Compound  Symmetry  System  Functional  Result
Na2Sn3O7  C2/m  -  r²SCAN+rVV10  net magnetic moment μ 0.0 μB/atom
cesium aluminum chromium fluoride Cs3Al2Cr4F21  Cmcm  -  r²SCAN+rVV10  computed energy band gap 1.9 eV
Be4AlC2N  P3m1  -  diffusion Monte Carlo on cohesion (with LDA's fixed nodes, against r²SCAN)  diffusion Monte Carlo correction to the cohesive energy -0.23 eV/atom
ScCo2Si2  I4/mmm  -  PBE  net magnetic moment μ 0.0 μB/atom
yttrium platinum germanide YPtGe  I41md  -  the RPA on formation and cohesion (on PBEsol's orbitals)  random-phase-approximation (RPA) formation energy -1.09 eV/atom
zinc-blende HgSe  F-43m  (211) surface  PBE  E_surf 0.2 J/m²
RbVO2F  Pmm2  -  r²SCAN+rVV10  volume 15 Å³/atom
CuHg2Te2I  Cmc21  -  r²SCAN+rVV10  volume 32 Å³/atom
vacancy-ordered double perovskite Cs2TeBr6  -  -  HSE06, on r²SCAN's cells  HSE06 bandgap pressure coefficient dE_g/dP -198.0 meV per GPa
ScMgTl  P63/mmc  -  r²SCAN  largest atom-resolved magnetic moment 0.10 μB; magnitude of the spin polarisation of the Fermi-level density of states 28 %
chromium cobalt boride CrCoB2  Pmmn  -  PBE  net magnetic moment μ 0.0 μB/atom
vanadium hydride V2H  P42/nmc  -  r²SCAN  E_f -0.1 eV/atom
rhombohedral CsGeCl3  R3m  -  DD-RSH-CAM with spin-orbit coupling  computed energy band gap 3.0 eV
Li4NbSe2Cl3  R3m  -  vdW-DF-cx  density 3.78 g/cm3
PtTeI8  P2  -  optB86b-vdW  E_f -0.1 eV/atom
Mn2Ni3Ge3  P63/mcm  -  PBEsol  E_f -0.2 eV/atom
LuRhSe3  Pnma  -  r²SCAN  volume 20 Å³/atom
strontium lanthanum iron oxide SrLa2Fe2O7  P42/mnm  -  r²SCAN+U  largest atom-resolved magnetic moment 3.84 μB; saturation magnetisation μ_0M_s 0.00 T; E(lowest non-FM order) − E(FM) -278 meV per magnetic atom
lithium palladium ruthenium fluoride LiPdRuF6  P312  -  HSE06  computed energy band gap 2.5 eV
cesium magnesium manganese fluoride Cs2MgMnF6  P-6m2  -  r²SCAN+U  density 4.61 g/cm3; energy above the lowest-energy combination of other phases 11 meV/atom
scandium osmium silicide Sc6OsSi  Pm-3  -  r²SCAN  largest atom-resolved magnetic moment 0.36 μB; saturation magnetisation μ_0M_s 0.29 T; magnitude of the spin polarisation of the Fermi-level density of states 63 %; E(lowest non-FM order) − E(FM) 36 meV per magnetic atom
Eu2Ti2O7  C2/m  -  PBEsol with Hubbard-I f levels  computed band gap in the Hubbard-I approximation (zero or set by a 4f level) 3.5 eV
Li10Fe5Cr7O26  P1  -  r²SCAN+U  volume 10 Å³/atom
zinc iron tantalum oxide Zn2FeTaO6  R3  -  r²SCAN+U  E_f -2.2 eV/atom